DFT results

Formula, Symmetry, Case, Method, Remark, Principal component of A(¹⁴N) with the smallest absolute value [MHz], Nitrogen-14 hyperfine interaction tensor eigenvalue with the middle absolute value [MHz], Principal ¹⁴N hyperfine coupling constant of largest magnitude [MHz], Core spin-polarisation contribution to the ¹⁴N Fermi contact term [MHz]
beta-Si3N4, P63/m, "Ge on N's site, charge -2, spin 1/2, on the N site with 3 Si at a mean 1.74 Å, about Cs symmetry, nucleus: N with 3 Si at 1.74 to 1.75 Å, 2.67 Å from the atom with the most spin", HSE, this charge is never the stable one, 1.78, 1.80, 4.78, -0.75